r²SCAN run on cristobalite-type NOP (space group I212121, No. 24) finished: nearest neighbours (P–N) = 1.56 Å, nearest neighbours (P–O) = 1.60 Å
r2SCAN+rVV10 run on IrSbSe4 (space group C2/m) finished: rms displacement at 298 K (Se, a) = 0.095 Å, rms displacement at 298 K (Se, b) = 0.080 Å, rms displacement at 298 K (Se, c) = 0.083 Å
r2SCAN+rVV10 run on monoclinic Mg(NO3)2·2H2O (space group P21/c, No. 14) finished: energy above hull = 0.0 meV/atom, cohesive energy = 3.95 eV/atom, density = 2.16 g/cm³ [observed: density 2.0256 g/cm³ (298 K)]
r²SCAN run on tetragonal BaGe2P2 (space group P42mc, No. 105) finished: rms displacement at 298 K (Ba, c) = 0.112 Å, rms displacement at 298 K (Ba, perpendicular to c) = 0.120 Å, rms displacement at 298 K (Ge, c) = 0.087 Å, rms displacement at 298 K (Ge, perpendicular to c) = 0.088 Å, rms displacement at 298 K (P, c) = 0.103 Å, rms displacement at 298 K (P, perpendicular to c) = 0.091 Å